Crystal  Case  Functional  Remark  Solution energy relative to hexagonal La₂O₃, H₂O and monoclinic ZrO₂ [eV per La]
Pca2_1 ZrO₂ (111) slab in vacuum (6 cation layers)  polar axis c, with 1 × (OH⁻ added on the positive face and H⁺ added on the negative face), doped with 1 La for Zr and 1 interstitial H per 46 Å² cell, dopants in the outermost cation layer at the polarization's positive face  r²SCAN on r²SCAN+rVV10 geometries  not checked against measurements  -2.013